Calculated properties

Al3 Cu8 Ni1 (C2), Au_Cu (site 5 of 5), 1 of 32 replaced by HSE06 (remark: doubtful: it includes the strain energy of another functional's geometry) => substitution energy -0.16 eV
Cs4PbGe3Sb4 (Cm) by PBEsol (remark: doubtful: the gap is so narrow that the bands may be inverted) => electron effective mass 0.21 m_0
Ba3 O9 Y4 (R3), Eu_Y (site 2 of 4), 1 of 8 replaced by r2SCAN => substitution energy 2.11 eV
Ag3Cu5 (Cmmm) by r2SCAN => electronic DOS in a window of about ±0.4 eV centered on the Fermi energy 0.264 states/eV per atom
Pd3Al (P4/mbm) by WC => electronic DOS in a window of about ±0.4 eV centered on the Fermi energy 0.619 states/eV per atom
Na4BeAlSi4O12Cl (I-4), neutral Si vacancy, 46-atom cell, from the pure elements by PBEsol => energy of formation 15.82 eV
Ge1 Mn2 Ni1 (P4/mmm), neutral H_i, 32-atom cell, μi = μi(pure element) by BEEF-vdW (remark: doubtful: it includes the strain energy of another functional's geometry) => energy of formation -0.21 eV
Sr2CaI6 (C2/m), sheet, 2 layers by revTPSS => calculated lowest direct band-gap energy E_dir 4.168 eV
Pt7Ag5 (P2/m), Pd substituting for Ag (next to 5 Ag and 7 Pt), 1 in 10 by r2SCAN+D3(BJ) => electronic DOS in a window of about ±0.4 eV centered on the Fermi energy 0.804 states/eV per atom
Cl6 Li2 Os1 (R-3), 2D slab, 1 monolayer by r2SCAN (remark: doubtful: it includes the strain energy of another functional's geometry) => formation energy per atom -1.26 eV/atom
MnFe2Ni3 (C2/m), (100) surface, 7.4 Å film by LDA => vacuum work function 4.17 eV
Co4 Ni2 Pd5 Pt1 (P1) by EAM (force field) => shear sound speed (polycrystalline) 2.285 km s⁻¹, Debye temperature derived from elastic moduli 324.9 K